{"compound": "hydroxylated (101) face of α-cristobalite SiO2 with 4.9 OH nm⁻² present as single silanols", "system": "band of the Si-O stretch of OH bonded to Si (mixed with the motion of the slab's own bonds; 5 modes per cell) at the reacting site after the step O-SiMe3* + Si2Cl6 → O-Si(SiCl3)Cl2* + SiMe3Cl (earlier: SiMe3(NMe2) binds at O-H and loses NMe2 as HNMe2; SiCl3 = trichlorosilyl), cell area 1.6 nm²", "method": "DFT (PBEsol)", "remark": "such values missed their lab check in r2SCAN+rVV10; the product may have lower forms", "intensity-weighted average harmonic wavenumber [1/cm]": 948}